Simulation summary

[DFT-PBE] Nb₄ScLaK₂O₁₂ [I4/mmm, #139]: density of states N(E) averaged over approximately EF ± 0.4 eV = 0.415 states/eV per atom
[rSCAN] Ta₃B₂ [P4/mbm, #127]: density of states N(E) averaged over approximately EF ± 0.4 eV = 0.263 states/eV per atom
[DFT-PBEsol] ZnMg₅ [P2/m, #10]: density of states N(E) averaged over approximately EF ± 0.4 eV = 0.371 states/eV per atom
[DFT (LDA)] GaLiAu [F4̄3m, #216], point defect Cu_Li, dopant: Cu, 25%: density of states N(E) averaged over approximately EF ± 0.4 eV = 0.400 states/eV per atom
[r2SCAN+SOC] AlCu [P6̄m2, #187], point defect Pb_Cu, 1 out of 18: density of states N(E) averaged over approximately EF ± 0.4 eV = 0.307 states/eV per atom
[GFN1-xTB (tight binding)] WNbS₂Se₂ [P6̄m2, #187], point defect Ta_Nb, 1 out of 4: density of states N(E) averaged over approximately EF ± 0.4 eV = 0.538 states/eV per atom
[RPBE] TiLiO₂ [I4₁/amd, #141]: density of states N(E) averaged over approximately EF ± 0.4 eV = 0.321 states/eV per atom
[DFT-PBEsol] GaCuCoAs [Pmn2₁, #31], point defect Sn_Ga, 1 out of 8: density of states N(E) averaged over approximately EF ± 0.4 eV = 0.452 states/eV per atom